Computed values

1. Ge2SeTe, sheet, +1.5% biaxial strain in its plane: DFT-PBEsol (remark: doubtful) EA 3.70 eV
2. C5As4 (R3c), at 4 GPa: r²SCAN+rVV10 mass density 5.115 g/cc, ⟨d$_{NN}$⟩ 1.661 angstrom, minimum first-shell distance around As 1.800 angstrom, distance from As to its farthest first-shell neighbor 1.867 angstrom, relative volume change -41.41 %
3. Sc6In2N (Fm-3m), +1.5% biaxial strain in the (111) plane: DFT-r2SCAN electronic density of states near the Fermi level (within about 0.2 eV) 1.005 states/eV per atom, strain energy 4.962 meV per atom, half-trace of the in-plane stress tensor (compression negative) 2.665 GPa
4. ZnGaSbS (R3m): DFT (LDA) (remark: doubtful: it includes the strain energy of another functional's geometry) formation energy per atom -0.37 eV per atom
5. Na3PuO4 (Fmmm), +1.2% biaxial strain in the (001) plane: PET-OMat-S (machine-learned potential) (remark: without LO-TO splitting) highest optical phonon frequency at Γ 592 cm⁻¹
6. W$_{2}$ReTe$_{4}$Se$_{2}$ (No. 156): DFT-HSE06 calculated electronic band gap 0.00 eV
7. BaSrRh2O6 (P3m1), +3.6% biaxial strain in the (0001) plane: vdW-DF-C09 electronic density of states near the Fermi level (within about 0.2 eV) 0.601 states/eV per atom
8. Co$_{2}$PtMn (No. 47): DFT (LDA) (remark: not the ground state; doubtful) formation energy per atom -0.01 eV per atom
9. YCo (No. 194): DFT-HSE06 calculated electronic band gap 0.00 eV
10. Hg$_{2}$PoTe (No. 123), +2% uniaxial strain along [110]: HSE12 (remark: without LO-TO splitting) highest optical phonon frequency at Γ 105 cm⁻¹
11. InGa$_{4}$As$_{3}$Sb$_{2}$ (No. 160): r²SCAN+rVV10 calculated electronic band gap 0.00 eV
12. BAl$_{3}$AsSb$_{3}$ (No. 156): DFT-r2SCAN calculated electronic band gap 0.00 eV
13. Hf$_{3}$MoN$_{3}$ (No. 160), at 3 GPa: PET-MAD-S 1.6 (machine-learned potential) average volume per atom 12.4 Å3/atom
14. KNaTa$_{2}$O$_{6}$ (No. 38): DFT-PBEsol bulk modulus B$_{0}$ 205 GPa
15. AlGa$_{4}$NP$_{4}$ (No. 160), on the lattice of AlGa4NAs4: DFT-HSE06 calculated direct gap E$_{g}$,dir 0.596 eV
16. Cu$_{3}$NbSe$_{3}$Te (No. 160): vdW-DF average volume per atom 26.8 Å3/atom